DFT results

initially bare anatase TiO2(101), after replacing 7.8 O per nm² by 2 Cl each, removal of one surface atom as TiCl4(g), 1.16 nm² cell by RPBE//r²SCAN+rVV10 (remark: not checked against measurements; a rebuilt layer, which a real surface needn't reach; an upper bound) => removal energy of the most easily removed site found, with surface species providing any ligands 0.08 eV
NiPdTe (Pnma), structure optimized with r2SCAN, axes chosen so that a > c > b by DFT (r2SCAN) => product of bulk resistivity and electron mean free path for current along a, with constant mean free path 22.2 ×10⁻¹⁶ Ω m², ρλ along the b axis at constant λ 12.1 ×10⁻¹⁶ Ω m², ρλ along the c axis at constant λ 18.8 ×10⁻¹⁶ Ω m², resistivity scaling figure of merit ρλ (constant-λ approximation, from orientation-averaged σ) 16.6 ×10⁻¹⁶ Ω m²
gaseous SeOCl2, name: dichlorooxoselenium by ωB97X-D3(BJ) => energy of zero-point vibrations 0.158 eV
Nb5Ni4P4 (I4/m), r2SCAN structure by hybrid DFT (HSE06) => ballistic conductance per unit area across the (001) plane 0.342 ×10¹⁵ S/m², ballistic conductance per unit area across the (100) plane 0.269 ×10¹⁵ S/m², ballistic conductance per unit area across the (110) plane 0.276 ×10¹⁵ S/m², ballistic conductance per unit area across the (101) plane 0.334 ×10¹⁵ S/m², ballistic conductance per unit area across the (111) plane 0.326 ×10¹⁵ S/m²
neutral hydrolysis of the Si–H bond of SiGe in aqueous media (cluster model: SiH$_2$(GeH$_3$)–H), 3 additional explicit water molecules, pure water, direct pathway without an adduct by LC-ωPBE-D3(BJ)/SMD//B3LYP-D4 (remark: this method missed its lab check) => Gibbs energy change ΔG for forming the prereaction complex from the separated reactants at 25 °C 21.8 kJ mol⁻¹, activation free energy ΔG‡ for Si–H scission with Si–O bond formation and 4 H transfers at 25 °C (referenced to infinitely separated reactants) 128.1 kJ mol⁻¹, ΔG of the product complex vs. separated reactants (25 °C) -31.7 kJ mol⁻¹
antipolar orthorhombic Pbca HfO$_2$, polar-phase (101) in-plane lattice, ε$_∥$ = -2%, this phase in its lowest-energy epitaxial orientation by DFT (LDA) (remark: not checked against measurements) => minimum pseudocubic lattice parameter 4.878 angstrom, middle pseudocubic lattice parameter 4.986 angstrom, longest pseudocubic lattice parameter 5.170 angstrom
gaseous GaH2I, name: dihydridoiodogallium by r²SCAN-D4//ωB97X-D3(BJ) (remark: not checked against measurements) => AIE 9.27 eV, adiabatic electron affinity (EA_a) 1.07 eV
a shorted capacitor of tetragonal (P4mm) KNbO3 (001) between Ir-ended IrAl(001) electrodes, 17 cation planes thick, ending in NbO2, CsCl-type IrAl strained to fit the film, abrupt single-domain model by r²SCAN+rVV10 (remark: not checked against measurements; the electrode is strained by up to 6.1%; carriers spilled into the film in r2SCAN+rVV10, so barriers and fields reflect a pinned band edge, not the interface) => film-center-to-bulk ratio of out-of-plane polarization 76 %
reaction HF* → F* + H* on Mo/Si-terminated tetragonal MoSi2(110) by r²SCAN+rVV10//rev-vdW-DF2 (remark: the same calculation in rev-vdW-DF2 missed its lab check) => intrinsic activation energy of the surface step, from the adsorbed reactant 0.45 eV, E$_a$,app (from the gas-phase reactant) -0.01 eV
neutral Li atom interacting with a neutral Xe atom in vacuum, lowest state identified, atoms colliding head-on, vs. initial relative kinetic energy by scalar-relativistic CCSD(T) (remark: not checked against measurements) => minimum approach distance at an energy of 1 eV 2.143 angstrom, minimum approach distance at an energy of 3 eV 1.822 angstrom, minimum approach distance at an energy of 10 eV 1.472 angstrom, minimum approach distance at an energy of 30 eV 1.135 angstrom, minimum approach distance at an energy of 100 eV 0.794 angstrom, minimum approach distance at an energy of 300 eV 0.555 angstrom
neutral Sr atom interacting with a neutral Sb atom in vacuum, lowest state identified, atoms colliding head-on, vs. initial relative kinetic energy by scalar-relativistic LDA (remark: not checked against measurements) => minimum approach distance at an energy of 1000 eV 0.695 angstrom, minimum approach distance at an energy of 3000 eV 0.4882 angstrom
6-atom W cluster on the Cu(100) surface, lowest-energy geometry found, no chemical reaction with the support by r²SCAN+rVV10 (remark: this method missed its lab check; rests on an intact structure that is metastable against reacting with the surface) => average adatom–adatom binding energy per atom of the cluster, isolated-adatom reference (positive = attractive) 2.47 eV, reaction energy for cluster(N) → cluster(N−1) + isolated adatom, all adsorbed 2.78 eV, energy per atom above the bulk-metal reference 2.35 eV, average energy per atom needed to remove all atoms of the cluster from the surface to vacuum as free atoms 6.00 eV, energy to split into supported clusters of 4 and 2 atoms 2.38 eV, energy to split into supported clusters of 3 and 3 atoms 2.84 eV